Computed values

Formula & Symmetry & Case & Theory & Remark & Result \\
\hline
La substituting for Hf paired with an O vacancy at the 180° domain wall on (100) in polar orthorhombic (Pca2₁) HfO₂ & - & with the tetragonal pattern reversed and the polar layers in register, charge +1, defect at (0, 0, 0) and (0.25, -0.25, 0.25) of the non-polar parent's cell, 3-fold O site, one defect per 51 Å² of wall & LDA on r²SCAN+rVV10 geometries & not checked against measurements; the defect's form is only metastable; uncorrected for its images' field, which can attract the wall & energy difference between the two domains (absolute value) 0.014 eV \\
clean Ag(111) surface after uptake of 3.5 Cl atoms/nm² & - & 0.86 nm^2 surface supercell & rev-vdW-DF2//r²SCAN+rVV10 & r2SCAN+rVV10 missed its lab check on level shifts & Φ 5.66 eV; Δφ vs. the unmodified surface 0.92 eV \\
amorphous InGaZnO4 of low density (5.53 g/cm³) & - & In atom (bonded to 5 O; 3.84 Å from the defect) at an O vacancy (charge +2; the missing O was bonded to 3 In; nearest metals In at 2.3 Å, In at 2.4 Å, In at 3.0 Å, Ga at 3.5 Å and In at 3.6 Å) & r²SCAN & such values missed their lab check, which had only other elements; a learned potential made the glass; includes a lasting rearrangement of the glass & ¹¹⁵In quadrupole coupling C_Q (eQV_zz/h) 175 MHz; quadrupole asymmetry parameter η 0.81 \\
beta-gallium sesquioxide & C2/m & complex formed by hydrogen in an interstitial position and sulfur on the oxygen site, charge +1, at a 3-fold site of O, C1 symmetry, local vibrational mode: the 2nd highest of 2, a bend or wag of H across its bond to O & RPBE at r²SCAN's lattice & the structure may be metastable in r2SCAN & harmonic vibrational wavenumber 987 cm⁻¹ \\
electron-induced cleavage of a free MoCl₅(NH₂) molecule into neutral MoCl₅, the NH₂⁺ fragment ion and 2 outgoing electrons & - & - & B2GP-PLYP-D3(BJ)//ωB97X-D3(BJ) & not checked against measurements & 0 K thermochemical limit for the reaction 12.82 eV \\
dangling bond of O3≡Ge• type near the Ge(001)/GeO₂ interface & - & 3.6 Å from interface 2 on the amorphous GeO₂ side, EF at the valence-band top of Ge, relative to molecular H₂ & HSE06 & one site in one model; not converged with the cell's size; not checked against measurements & formation energy of the charge state +1 defect from the hydrogen-passivated site 1.25 eV \\
first transition state in the aqueous oxidation of the Si-Ge bond of SiF3-GeH3 (a cluster model of SiGe) by H2O2 & - & 3 further explicit waters, etchant at 1 mol/L, multistep oxidation; at this point: Si-O forms and H transfer & ωB97M-V/SMD//B3LYP-D4 & - & Wiberg bond order between the central Si and the leaving Ge 0.90; IAO net charge q(Si) of the central atom 1.67 e; leaving Ge atom charge (IAO) 0.15 e; Si-O Wiberg bond order (forming bond) 0.36 \\
gas-phase protolysis Ir(EtCp)(chd) + CH3OH → Ir(CH3O)(chd) + EtCpH & - & EtCpH: 1-ethylcyclopentadiene, chd: 1,3-cyclohexadiene & ωB97X-D3(BJ) & - & activation entropy ΔS‡ at 298 K and 1 bar for the singlet pathway from isolated reactants -163.9 J/(mol K); zero-point energy correction to the activation enthalpy from separated reactants (singlet pathway) -10.3 kJ/mol \\
hexagonal La2O3 & P-3m1 & interstitial Ag, with the pure elements as reservoirs & HSE06 & a lower state may be missing; not checked against measurements & formation energy for EF in the middle of the band gap 3.42 eV; favored charge state for the Fermi level at the gap center 1 e; formation energy E_f of the defect with charge +3 for a Fermi level at the top of the valence band -0.51 eV; formation energy E_f of the defect with charge +2 for a Fermi level at the top of the valence band 0.02 eV; formation energy E_f of the defect with charge +1 for a Fermi level at the top of the valence band 0.79 eV; formation energy E_f of the defect with charge -1 for a Fermi level at the top of the valence band 8.77 eV \\
aqueous conversion of [Ag(C2H7NO)(H2O)]⁺ (distorted T-shaped, singlet, ligand bound by 1 alcohol OH and 1 amine N, protonated at coordinated alcohol O) to [Ag(C2H7NO)(H2O)2]⁺ (T-shaped, singlet, ligand bound by 1 amine N, protonated at alcohol O) & - & balanced by liquid water; ligand, in any protonation state: ethanolamine & r²SCAN-D4/SMD//B3LYP-D4 with no outer waters & not checked against measurements & standard free energy change ΔG° at 25 °C 6.0 kJ/mol \\
aqueous [CoCl4(H2O)2]⁻ & - & octahedral, singlet & ωB97M-V/SMD//B3LYP-D4 with no outer waters & a closed shell was kept, though an open one is lower; a structure keeps a stray imaginary mode & HOMO eigenvalue -9.349 eV; LUMO eigenvalue (state may have diffuse character) -0.664 eV; ΔG_solv (implicit solvent) -253.9 kJ/mol; electric dipole moment with respect to the center of mass 8.43 D \\
β-Si₃N₄(0001) surface with 6.0 NH₂ and 6.0 NH groups per nm² & - & etch step (*N)2(*NH)Si(NH2) + H2O(g) → (*N)(*NH)Si(NH2)(OH) + *NH (H2O breaking the Si-N back bond (to *N)), 1.50 nm^2 surface supercell & HSE06-D3(BJ)//r²SCAN+rVV10 & r2SCAN+rVV10 missed its lab check on barriers; the saddle may be that of another motion & activation barrier relative to the adsorbed state 2.29 eV; transition-state energy relative to the separated reactants 1.85 eV; transition-state energy relative to the final state, ETS − EFS 0.84 eV \\
amorphous SiBCN (hydrogen content 8 at.%, cell composition Si₂₈B₂₄N₅₄C₈H₁₀) & - & reaction Si-C + HBr → Si-Br + H-C of one molecule with one Si-C bond, at one 1.93 Å bond picked for a low transition state, with the attacked Si bonded to 3 N and 1 C, and the leaving C to 2 B and 2 Si at angles of 95°, 112° and 129° to the bond, before the molecule comes & r²SCAN+rVV10 & the glass is a bond-switching model & Bader charge on Si at the site of attack 2.89 e; partial charge (Bader) on the leaving C -2.44 e \\
hydrogen interstitial defect in a-In-Zn-O, In/Zn = 1/1 & - & Fermi energy at EC, chemical potential set by ½H₂ & HSE06 & a learned potential made the glass; not checked against measurements & inter-sample standard deviation of the defect formation energy at its most stable site, charge +1 0.13 eV; sample-to-sample spread (1σ) in the formation energy at the most stable site for charge -1, taking only the hydride form for charge -1 0.21 eV \\
adlayer of NbCp on Si-terminated NbSi2(10-12) & - & cell cross-section 1.53 nm^2 & RPBE//rev-vdW-DF2 & not checked against measurements; the surface itself rearranges; may be far too high, as forms that rebuild the surface were set aside & integral formation energy per adsorbate at 3.3 nm⁻², Nb(s)/CH₄(g)/H₂(g) references 5.38 eV; integral formation energy per adsorbate at 3.9 nm⁻², Nb(s)/CH₄(g)/H₂(g) references 5.75 eV \\
α-cristobalite SiO2(101) with 4.9 single silanols per nm² & - & C atom (in C3H10N, which has no bond to the surface; bonded to 2 H, N and C) of reacted HNEtMe (turned into C3H10N (with H from the slab, with no bond to the surface)), coverage 0.61 per nm² & HSE06 ΔSCF on r²SCAN+rVV10 geometries & its lab check passed, but had no case like this; other products may be lower & C 1s binding energy (referenced to the vacuum level of the adsorbate-free surface, calibrated to one measured line) 292.17 eV \\